First-principles data

Ga7 In1 Sr2 in P-4m2; DFT (r2SCAN); abs(C_Q) for In: 183 MHz; highest ν_NQR(In): 30.5 MHz
F8 Mo2 O1 in C2/m; r²SCAN+U+rVV10; mean Mo spin magnetic moment including the spin polarization it induces: 1 Bohr magnetons
Ba2 Ce3 Se8 in C2/m; r²SCAN+rVV10; hull distance: 114 meV per atom; cohesive energy E_c: 4.96 eV per atom; density ρ: 4.87 g/cm3
Cs3NaPb2F9 in P-3m1; DFT (r2SCAN); unscreened plasma energy of the conduction electrons: 1.21 eV; lowest bare plasma energy over all polarisations: 0.29 eV; energy of the lowest plasmon mode: 0.80 eV; onset of interband transitions: 3.74 eV; above-plasmon transparency window width: 2.94 eV; solar absorptance of an opaque sample: 89 %